DFT results

Q: What does PBEsol give for Ta$_{2}$CrB$_{6}$ (space group P6/mmm)?
A: The average DOS within approximately ±0.4 eV of the Fermi level is 0.384 states/eV per atom, the spin polarisation near the Fermi level is 29.97 % and the largest local magnetic moment (spin contribution) is 1.770 Bohr magnetons.

Q: What does HISS give for MgLaNi2P2 (space group P-3m1)?
A: The average DOS within approximately ±0.4 eV of the Fermi level is 0.291 states/eV per atom.

Q: What does HSE06 give for RhCuAl (space group Fmmm)?
A: The average DOS within approximately ±0.4 eV of the Fermi level is 0.280 states/eV per atom.

Q: What does PBEsol give for V$_\text{Au}^{0}$ in Ba$_{2}$SrAu (space group P4/mmm) (32 atoms per supercell)?
A: The average DOS within approximately ±0.4 eV of the Fermi level is 1.077 states/eV per atom.

Q: What does r2SCAN+SOC give for ScPd$_{9}$Ag$_{2}$ (space group P4/mmm)?
A: The average DOS within approximately ±0.4 eV of the Fermi level is 0.784 states/eV per atom.

Task: estimate the HISS result for V$_\text{Al}^{0}$ (next to 8 Ru) in Ru$_{4}$Al$_{3}$B$_{2}$ (space group P4/mmm) (36 atoms per supercell).
Answer: average DOS within approximately ±0.4 eV of the Fermi level 0.239 states/eV per atom

Q: What does PBEsol give for ZrNiAl (space group P$\bar{6}$2m)?
A: The average DOS within approximately ±0.4 eV of the Fermi level is 0.581 states/eV per atom.

Task: estimate the HSE06 result for Hf$_{4}$Ta$_{2}$Al$_{3}$C$_{3}$ (space group C2/c).
Answer: average DOS within approximately ±0.4 eV of the Fermi level 0.260 states/eV per atom

Q: What does r2SCAN+SOC give for Ta$_\text{Zr}$ (6-fold site) in Zr$_{4}$C$_{3}$P (space group P6$_{3}$/mmc) (substituted fraction x = 1/24)?
A: The average DOS within approximately ±0.4 eV of the Fermi level is 0.199 states/eV per atom.

Task: estimate the r²SCAN result for V$_\text{Si}^{0}$ in Y$_{6}$Si$_{2}$PTe$_{3}$ (space group C2/m) (36 atoms per supercell).
Answer: average DOS within approximately ±0.4 eV of the Fermi level 0.309 states/eV per atom

Q: What does LDA give for Hf$_\text{Zr}^{0}$ (site 1 of 5) in HfZr$_{5}$NbN$_{7}$ (space group R3m) (42 atoms per supercell)?
A: The average DOS within approximately ±0.4 eV of the Fermi level is 0.329 states/eV per atom.

Task: estimate the MVS result for TlCa3N (space group Pm-3m).
Answer: average DOS within approximately ±0.4 eV of the Fermi level 0.585 states/eV per atom

Task: estimate the r²SCAN result for Zr$_\text{Nb}$ (site 3 of 3) in Nb$_{5}$Ru$_{6}$Pt (space group C2/m) (substituted fraction x = 1/10).
Answer: average DOS within approximately ±0.4 eV of the Fermi level 0.641 states/eV per atom

Task: estimate the r2SCAN+SOC result for Hf2ZrNbN4 (space group Pmm2).
Answer: average DOS within approximately ±0.4 eV of the Fermi level 0.317 states/eV per atom

Task: estimate the r2SCAN+SOC result for Zn$_\text{Au}$ in BaAu$_{2}$Sn (space group R$\bar{3}$m) (substituted fraction x = 1/16).
Answer: average DOS within approximately ±0.4 eV of the Fermi level 0.416 states/eV per atom

Task: estimate the PBEsol result for Sb$_\text{Pd}^{0}$ in ZrPd$_{2}$Sb (space group P6$_{3}$/mmc) (32 atoms per supercell).
Answer: average DOS within approximately ±0.4 eV of the Fermi level 0.449 states/eV per atom